Calculated properties

When vanadium (V, which isn't a vacancy) on Zn's site in MgZnSe2 (P-4m2) (an ordered alloy) is calculated with r²SCAN+rVV10, the minimum V–Se interatomic distance in charge state +1 is 2.46 Å, the Δr(V) from the lattice site, q = +1 is 0.00 Å, the minimum V–Se interatomic distance in charge state 0 is 2.54 Å and the Δr(V) from the lattice site, q = 0 is 0.15 Å.